Calculated properties

r2SCAN+rVV10 predicts that ordered K₀.₅Na₀.₅AgTe (space group No. 12) has a theoretical least direct gap of 0.74 eV.
hybrid DFT (HSE06) gives Cr2 S1 Se2 (space group No. 33) a theoretical least direct gap of 0.87 eV.
hybrid DFT (HSE06) gives B2 Mo1 O6 (space group No. 8) a theoretical least direct gap of 4.75 eV.
hybrid DFT (HSE06) gives C2 F5 N2 Sb1 (space group No. 63) a theoretical least direct gap of 6.31 eV.
DFT (r2SCAN) predicts that Ga2 O3 Zr1 (space group No. 147) has a theoretical least direct gap of 2.10 eV.
HSE06+D3 gives ordered Mg₃Sb₁.₅As₀.₅ (space group No. 156) a theoretical least direct gap of 1.29 eV, a density of 4.17 g/cm³ and an energy above competing phases of 16 meV/atom.
r2SCANh predicts that F1 O2 V1 (space group No. 12) has a theoretical least direct gap of 2.96 eV, a density of 3.79 g/cm³ and an energy above competing phases of 50 meV/atom.
r2SCAN+U predicts that Cu1 O1 (space group No. 15) has a theoretical least direct gap of 1.63 eV.
hybrid DFT (HSE06) gives Al3 Mg3 N5 (space group No. 7) a theoretical least direct gap of 3.52 eV, a density of 3.03 g/cm³ and an energy above competing phases of 30 meV/atom. As measured, Al3 Mg3 N5 (hexagonal) has a density of 3.05 g/cm³.
r2SCAN+rVV10 predicts that In2 S5 Si1 (space group No. 14) has a theoretical least direct gap of 2.10 eV.
HSEsol predicts that Cs2NaInBr6 (space group Fm-3m) has a theoretical least direct gap of 3.11 eV, a density of 4.34 g/cm³ and an energy above competing phases of 6 meV/atom.
DFT (r2SCAN) predicts that In₄C₄PH₁₂ClF₁₂ (space group No. 8) has a theoretical least direct gap of 2.83 eV.